Simulation summary

Calculations on RuSi (ruthenium silicide) (Pm-3m) (shear plane (110), shear direction [1-10], remaining stresses zero) with DFT (PBEsol) (remark: not checked against measurements; in r2SCAN an instability sets in before the peak) yield an engineering shear strain at the peak stress of 14 %.